Simulation summary

CuPd4Cr [#123] by DFT-r2SCAN -> nearest-neighbour Pd–Cu distance 2.61 angstrom, nearest-neighbour Cr–Pd distance 2.68 angstrom